La on Ca's site in Ca3Cu2Zn2As4 (P-3m1) (site 1a at 0 0 0) was studied in r2SCAN with HSE06 band edges, where its zero-phonon transition energy for hole capture by the q = 0 defect equals 0.35 eV, its E_rel (h⁺ capture at q = 0) equals 0.11 eV, its photoluminescence peak energy for radiative recombination of a valence-band hole with the defect in charge state 0 equals 0.23 eV and its PL FWHM (300 K, hole capture, initial charge 0) equals 0.18 eV.